DFT results

Within AM05, MoW (R3) is found to have a density of states within about 0.2 eV of the Fermi level of 0.487 states/eV per atom.

Within PBEsol, HfLiSeTe (R3m) (at 8 GPa) is found to have a density of states within about 0.2 eV of the Fermi level of 0.376 states/eV per atom and a mean Fermi velocity of 5.556 10⁵ m/s.

Within PBEsol, AuPd4Zn2Zr (R-3m) (at 2.5 GPa) is found to have a density of states within about 0.2 eV of the Fermi level of 0.555 states/eV per atom.

Within PBE, GaSbN2 (P3m1) (on the lattice of GaAlN2) is found to have a density of states within about 0.2 eV of the Fermi level of 0.330 states/eV per atom and a mean Fermi velocity of 4.367 10⁵ m/s.

Within PBEsol, BeCo (Pm-3m) is found to have a density of states within about 0.2 eV of the Fermi level of 0.923 states/eV per atom, a mean Fermi velocity of 3.552 10⁵ m/s, a spin polarisation near the Fermi level of -52.23 % and a largest spin moment on one atom of 0.407 μB.

face-centered cubic gold was studied in RPBE, where its density of states within about 0.2 eV of the Fermi level equals 0.291 states/eV per atom and its mean Fermi velocity equals 13.54 10⁵ m/s.

Within PBE, a sheet of ReSeTe is found to have a density of states within about 0.2 eV of the Fermi level of 0.783 states/eV per atom.

Within PBE+D3(BJ), CrS4V (P-6m2) (under biaxial strain of +1.5% in the (0001) plane, other dimensions fixed) is found to have a density of states within about 0.2 eV of the Fermi level of 0.335 states/eV per atom, a spin polarisation near the Fermi level of -31.03 %, a largest spin moment on one atom of 0.643 μB, an energy relative to the unstrained cell of 4.594 meV/atom and a mean in-plane stress, positive in tension of 3.407 GPa.